Simulation summary

r2SCAN+D3(BJ) gives a neutral Sn vacancy (site 2 of 2) in TaSn3S8 (P-3m1) (36-atom cell) an average outward relaxation of the first-neighbor shell around the defect of -0.013 Å and a largest atomic shift in the host crystal of 0.046 Å.
HSE predicts that a V_O[0] center (site 2 of 4) in triclinic F₃Ge₃O₄P (P1, no. 1) (simulation box of 33 atoms) has an average outward relaxation of the first-neighbor shell around the defect of -0.294 Å and a largest atomic shift in the host crystal of 0.731 Å.